Task: estimate the PBEsol+DMFT result for tetragonal MgMnSe₂ [#115] (at p = 6 GPa).
Answer: computed energy band gap 2.87 eV

Q: What does rVV10 give for tetragonal HfTiZr₄Ga₄ [#83] (remark: doubtful: it includes the strain energy of another functional's geometry)?
A: The heat of formation is -0.46 eV/atom.

Task: estimate the HSE result for monoclinic HgZn₄SeTe₄ [#8] (at p = 4.5 GPa).
Answer: computed direct gap E_g,dir 1.641 eV

Q: What does OFR2 give for ScGaAl2P4 [C2/m]?
A: The computed energy band gap is 0.00 eV.

Task: estimate the SOGGA result for HgInPSe [R3m].
Answer: computed energy band gap 0.00 eV

Q: What does r²SCAN give for monoclinic CaPb₃Ge₂O₈ [#5] (under uniaxial strain of -1% in the [010] direction)?
A: The mean atomic volume is 15.2 Å³/atom.

Q: What does PET-OMat-S (machine-learned potential) give for Rb3TlNa2Li2Te4 [Fmm2]?
A: The heat of formation is -0.92 eV/atom.

Q: What does SevenNet-0 (machine-learned potential) give for orthorhombic Ba₂SrZr₃O₉ [#25]?
A: The heat of formation is -3.25 eV/atom.

Task: estimate the r²SCAN result for orthorhombic MnVO₄ [#26].
Answer: total magnetic moment per atom 0.67 Bohr magnetons per atom

Q: What does MEAM (force field) give for δ-Pd2Al3 [P-3m1] (+2% uniaxial strain along [1-100])?
A: The mean atomic volume is 14.9 Å³/atom.

Task: estimate the GGA-PBEsol result for monoclinic Mg₃Zn₂Te₅ [#8].
Answer: mass per unit volume 4.489 g/cm³, nearest-neighbor distance averaged over all atoms 2.678 Å, length of lattice vector a 14.79 Å, unit-cell parameter b 4.427 Å, unit-cell parameter c 10.91 Å and conventional-cell β 119.4 °

Task: estimate the MACE-MPA-0 (machine-learned potential) result for cubic Fe₆AlSnC₂ [#225].
Answer: mean atomic volume 11.1 Å³/atom

Task: estimate the rev-vdW-DF2 result for Mo2S2SeTe [P3m1] (-3% biaxial strain in the (0001) plane, other dimensions held).
Answer: min. optical phonon freq. at Γ (imag. as negative) 33.97 cm⁻¹

Task: estimate the GGA-PBEsol result for hexagonal FeIr₃ [#194] (in the unit cell of MoIr₃).
Answer: total magnetic moment per atom 0.71 Bohr magnetons per atom

Q: What does EAM (force field) give for orthorhombic Co₂Pt₂Ni [#44] (-0.75% biaxial strain parallel to (001))?
A: The E(ε) − E(0) is 1.178 meV/atom and the average of the two in-plane principal stresses (tension taken as positive) is -2.016 GPa.

Task: estimate the r²SCAN result for monoclinic HfZrW₂C₂N₂ [#12].
Answer: heat of formation -0.62 eV/atom

Task: estimate the GGA-PBEsol result for KAuS2O8 [P-1].
Answer: median optical excitation energy 7.886 eV

Q: What does mBEEF give for orthorhombic TaCu₂ [#69]?
A: The DOS near E_F (about ±0.4 eV) is 0.725 states/eV per atom.

Q: What does CHGNet 0.3.0 (machine-learned potential) give for lanthanum zirconium oxide pyrochlore (-2% biaxial strain parallel to (001))?
A: The E(ε) − E(0) is 8.597 meV/atom and the average of the two in-plane principal stresses (tension taken as positive) is -4.846 GPa.

Q: What does PBEsol+SOC give for OsCl4 [Cmmm] (+2% biaxial strain in the (001) plane)?
A: The maximum site-projected spin moment is 1.131 μB and the largest absolute orbital contribution to an atom's magnetic moment is 0.150 μB.

Task: estimate the HSE result for tetragonal Hg₃S₂Se [#115] (P4̄m2 site ordering, fraction of unlike pairs = 44%).
Answer: computed energy band gap 0.17 eV

Task: estimate the PET-OMat-S (machine-learned potential) result for monoclinic Ti₃SnO₈ [#3] (under uniaxial strain of -0.75% in the [100] direction).
Answer: mean atomic volume 11.0 Å³/atom

Task: estimate the GGA-PBEsol result for BaGe [P-1].
Answer: bulk modulus B_0 31 GPa

Q: What does MS-PBEl give for V6WRu [P4/mmm] (remark: doubtful: it includes the strain energy of another functional's geometry)?
A: The heat of formation is -0.22 eV/atom.